Q: What does r²SCAN give for LaP2 (Cc)?
A: The P–P nearest-neighbor distance is 2.18 angstrom and the nearest-neighbour La–P distance is 2.94 angstrom.

Q: What does r2SCAN+rVV10 with HSE06 band edges give for Br incorporated on the S sublattice (Br_S) in orthorhombic Nb2PS10 (P2_12_12) (site 4c at 0.19 0.72 0.07, in the growth that favours it most)?
A: The defect formation energy at mid-gap is 1.51 eV.

Q: What does r2SCAN+rVV10 with HSE06 band edges give for Li on Cd's site in CdZnSe2 (P-4m2) (in the growth that favours it most)?
A: The charge-state +1 formation energy (EF at the VB maximum) is 1.29 eV, the charge-state 0 formation energy (EF at the VB maximum) is 0.98 eV and the charge-state -1 formation energy (EF at the VB maximum) is 1.06 eV.

Task: estimate the r²SCAN result for a dilute In solute in cubic Co3NiSi8 (Pm-3m) (remark: it replaces Si; with a chemical potential of -0.3 eV for the replaced atom).
Answer: heat of solution with respect to the pure elemental solute 1.69 eV

Task: estimate the r2SCAN with HSE06 band edges result for F incorporated on the O sublattice (F_O) in monoclinic Bi3InMo2O12 (C2/c) (site 8f at 0.05 0.29 0.53, in the growth that favours it most) (remark: further charges may be stable).
Answer: defect formation energy at mid-gap -0.46 eV

Task: estimate the r²SCAN result for C incorporated on the O sublattice next to an O monovacancy (C_O–V_O) in c-In2O3 (remark: C_O–v_O(+8) may not be converged; the host may rearrange around C_O–v_O(+8); C_O(+6) may not be converged).
Answer: complex binding energy (C_O[6+] + V_O[2+] → (C_O–V_O)[8+], positive if bound) -2.77 eV

Q: What does r2SCAN with HSE06 band edges give for Mg incorporated on the Ga sublattice (Mg_Ga) in monoclinic SrGa2Si2O8 (C2/c) (site 8f at 0.13 0.07 0.88) (remark: further charges may be stable)?
A: The no. of unpaired e⁻ (charge 0) is 1 and the no. of unpaired e⁻ (charge -1) is 0.00.

Q: What does r2SCAN with HSE06 band edges give for Li on Ca's site in Ca4LaO(BO3)3 (Cm) (site 4b at 0.13 0.32 0.34) (remark: further charges may be stable)?
A: The no. of unpaired e⁻ (charge 0) is 1 and the no. of unpaired e⁻ (charge -1) is 0.00.